Calculated properties

Q: What does r2SCAN ΔSCF give for the Be_Al-Si_Al complex in AlAs (charge 0, atom: As with 1 Be at 2.35 Å, 1 Si at 2.38 Å and 2 Al at 2.49 Å, 2.4 Å from the defect) (remark: such values missed their lab check; one k-point can split like atoms by about 0.3 eV)?
A: The As 3d BE shift vs. pristine crystal is 0.23 eV, the initial-state term of ΔEB(As 3d) (defective minus perfect crystal) is 0.29 eV and the core-hole screening component of the arsenic 3d XPS chemical shift vs. the defect-free crystal is -0.06 eV.

Task: estimate the HSE06-D3(BJ)//r2SCAN+rVV10 result for the ligand transfer F* + AlCl(CH3)2 → Cl* + AlF(CH3)2, which hands Cl to a top Al atom (originally bonded to 5 F) on α-AlF₃ (112̄0) (1.39 nm² slab cell) (remark: r2SCAN+rVV10 missed its lab check on barriers; a higher saddle may lie on the way; a lower path may exist; a more strongly bound state lies off this path).
Answer: largest cumulative energy rise from any state to a later one on the reaction and desorption pathway 2.00 eV

Q: What does transition-state theory on r2SCAN+rVV10 with PBEsol's prefactor give for a W monomer at a close-packed step on Ta(110) (remark: this method missed its lab check on barriers; the program warned about an electronic state; the slab's magnetism may be an artefact; the prefactor is assumed, and may be tenfold off)?
A: The rate constant k(25 °C) per path for descent of the step by the exchange mechanism is 1.9e+08 s⁻¹, the rate constant k(100 °C) per path for descent of the step by the exchange mechanism is 1.2e+09 s⁻¹, the rate constant k(250 °C) per path for descent of the step by the exchange mechanism is 9.9e+09 s⁻¹ and the rate constant k(400 °C) per path for descent of the step by the exchange mechanism is 3.2e+10 s⁻¹.

Q: What does harmonic transition-state theory on RPBE//rev-vdW-DF2 give for the reaction Ni(CH2CHCH2)(Cp)* → Ni(CH2CHCH2)* + (Cp)* on Ni-terminated δ-Ni2Si(100) (axes b < a < c) precovered with 7.6 H per nm² (slab cell with a surface area of 1.05 nm²) (remark: the layer rearranges into a higher form than its reference, and a lower one may exist; may be too fast, as any rise to the separated fragments isn't counted)?
A: The log₁₀ of the reaction probability per gas-surface collision at 300 °C, without blocking by the layer is -9.0.

Task: estimate the DFT-LDA result for Sr-substituted Pbca Hf₀.₅Zr₀.₅O₂ (3.12% of cation sites) carrying both compensating (1.56%) and uncompensated (1.56%) vacancies on the O sublattice (fully relaxed, single Zr₁₆Hf₁₅SrO₆₂ SQS) (remark: not checked against measurements).
Answer: energy relative to the polar orthorhombic Pca2_1 phase -15.6 meV per formula unit

Task: estimate the HSE06 on r2SCAN geometries result for InAlP₂:Te (space group P-4m2) with Te substituting 6.25% of P, [Te_P] = 1.4×10²¹ cm⁻³ (chemically ordered alloy, periodic neutral impurities, r2SCAN lattice of the undoped host, spin-orbit coupling neglected) (remark: not checked against measurements).
Answer: v_doped/v_undoped (band velocity at the Fermi surface, supercell folding corrected) 1.07, unfolded-band spectral weight at kF 90 %, relative Te weight in the band's Fermi-surface states 3.5 % and host band weight on the substitution site before doping (at the Fermi surface) 2.2 %

Task: estimate the r2SCAN meta-GGA result for Ni on Pt's site at the intrinsic stacking fault on (111) in Pt (space group Fm-3m) (remark: not checked against measurements).
Answer: E_seg at the site nearest the fault plane, negative for binding 0.059 eV and segregation energy at the lowest-energy site near the fault (negative = bound) -0.036 eV

Task: estimate the r2SCAN+rVV10 result for one Au adatom on strained Cu(111) (εxx = εyy = +3%) (remark: this method missed its lab check on metal adatoms).
Answer: energy change on adsorbing an isolated atom on the surface (negative if bound) -3.492 eV

Task: estimate the r2SCAN+rVV10 result for the reaction Ge-Se + H2 → Ge-H + H-Se of one molecule with one Ge-Se bond in a-GeSe (attack on Ge bonded to 2 Se and 2 Ge at one representative 2.4 Å bond, leaving Se bonded to 2 Ge, 96° bond angle at that Se) (remark: this method missed its lab check on reaction energies; a learned potential made the glass).
Answer: overall reaction energy from the free gas molecule and guest-free glass to the product (negative if downhill) 1.11 eV

Task: estimate the PBE0-D3(BJ) on r2SCAN+rVV10 geometries result for the reaction Si-O + HBr → Si-Br + H-O of one molecule with one Si-O bond in a-SiOCN (11 at.% H, Si₄₀O₄₀N₁₈C₁₀H₁₄ supercell) (single reaction site picked for a low TS: breaking bond 1.63 Å, first shell of attacked Si 4 O, first shell of leaving O 2 Si, angle at leaving atom 156°) (remark: the same calculation in r2SCAN+rVV10 missed its lab check on reaction energies; the glass is a bond-switching model).
Answer: overall reaction energy from the free gas molecule and guest-free glass to the product (negative if downhill) -0.07 eV

Task: estimate the harmonic transition-state theory on r2SCAN+rVV10//rev-vdW-DF2 result for the surface reaction Si₂Cl₆* → SiCl₂SiCl₃* + Cl* on silicon-terminated NiSi₂(111) precovered with 5.2 CH₂CHCH₂/nm² (slab cell with a surface area of 1.15 nm²) (remark: the same calculation in rev-vdW-DF2 missed its lab check on clean surfaces' barriers; the surface itself rearranges; the layer has a lower arrangement that the search missed; the search may have missed a lower arrangement of the layer; the barrier may be too low, as DFT didn't follow the whole path; may be too fast, as any rise to the separated fragments isn't counted).
Answer: decadic logarithm of the forward rate coefficient in s⁻¹ at 200 °C -12.7, decadic logarithm of the forward rate coefficient in s⁻¹ at 300 °C -8.3 and decadic logarithm of the forward rate coefficient in s⁻¹ at 400 °C -5.1

Task: estimate the r2SCAN+rVV10 result for the reaction H2 → H* + H* (dissociative adsorption) on adsorbate-free RuO₂(110) (in-plane supercell area 1.18 nm²) (remark: r2SCAN+rVV10's magnetism here may be an artefact).
Answer: ZPE correction to the activation barrier, relative to the adsorbed state -0.04 eV, zero-point vibrational energy (ZPVE) correction to the TS energy, relative to the separated reactants 0.12 eV, zero-point vibrational contribution to ΔE_ads in the pre-reaction state 0.16 eV and zero-point energy correction to the reaction energy from the separated reactants to the product 0.23 eV